Simulation summary

With DFT-r2SCAN, we obtain for Pd3PtSi4 (Pm) a principal component of the electric field gradient at the platinum site of 6.85 ×10²¹ V/m² and an EFG asymmetry parameter η at the Pt site of 0.31. Calculations on barium silver gold phosphide (Ba<sub>8</sub>AgAu<sub>2</sub>P) (P2/m) with DFT-r2SCAN yield an EFG asymmetry parameter η at the P site of 0.01. With DFT-r2SCAN, we obtain for the 193Ir Mössbauer spectrum of Y2RhIrGa4 (Amm2) an iridium quadrupole splitting Δ of 1.97 mm/s, a principal component of the electric field gradient at the iridium site of 11.1 ×10²¹ V/m² and an EFG asymmetry parameter η at the Ir site of 1. With r²SCAN with HSE06 band edges, we obtain for a Sr-on-Bi antisite defect (SrBi) in Aurivillius-phase SrBi<sub>2</sub>Nb<sub>2</sub>O<sub>9</sub> (Cmc2<sub>1</sub>) (in the growth regime where the defect forms most readily) a formation energy for E<sub>F</sub> in the middle of the band gap of 0.38 eV. With r²SCAN+rVV10, we obtain for gold-197 Mössbauer spectra of potassium gold sulfide (K<sub>3</sub>AuS<sub>13</sub>) (P2/c) a gold quadrupole splitting Δ of 2.03 mm/s, a principal component of the electric field gradient at the gold site of 19.1 ×10²¹ V/m² and an EFG asymmetry parameter η at the Au site of 0.07. With DFT-r2SCAN, we obtain for Cu3Ga3SiSe8 (P-4) a hole polaron effective mass of 1.0 mₑ. With r²SCAN + spin-orbit coupling, we obtain for intermetallic VRu<sub>3</sub> (P6<sub>3</sub>/mmc) a Ru orbital moment for magnetization along the c axis of 0.009 μB and an orbital contribution to the Ru magnetic moment with spins oriented along the a axis of 0.005 μB. With DFT-r2SCAN, we obtain for Mg3MnO4 (I4/mmm) an antiferromagnetic transition temperature of 106 K and a magnon bandwidth of 26 meV.